Computed values

- h-BN (P63/mmc), C on B's site next to C on N's site, at the measured lattice, charge -1, spin 1/2, about C2v symmetry, nucleus: B with 3 N at 1.42 to 1.45 Å, 4.35 Å from the atom with the most spin, mean of 2 alike: DD-PBE0 on HSE06 geometries a_iso(¹¹B) 1.19 MHz, axial part b of the boron-11 hyperfine tensor (where A∥ = a + 2b) 1.13 MHz, ¹¹B quadrupolar coupling constant CQ 3.63 MHz, net unpaired spin inside the atomic Voronoi polyhedron 0.017 electrons